Calculations on Y2MgSn2 (space group Immm) with r²SCAN yield a spectral position of the reflectivity minimum of 460 nm and a dip reflectivity R_dip of 45 %.